First-principles data

Co (No. 194) ((0001) biaxial tension, equal in-plane strains, zero out-of-plane normal stress) was studied in GGA-PBEsol (remark: not checked against measurements), where its first-peak true stress of the perfect crystal in biaxial tension equals 28.1 GPa, its engineering strain at the ideal biaxial strength equals 12 % and its ideal strength normalized by the biaxial modulus equals 0.052.